Crystal  Space group  Case  Theory  Calculated electronic band gap [eV]
ScHfAg4  P4/mmm  -  HSE06 hybrid DFT  0.00
Hf2ZrSeTe5  P3m1  under 6 GPa  r2SCAN+D3(BJ)  0.00
HfZr2N  C2  uniaxial strain ∥ [100]: +1%  GGA-PBEsol  0.00
BeAg2I4  I-42m  -  DD-r2SCANH  4.36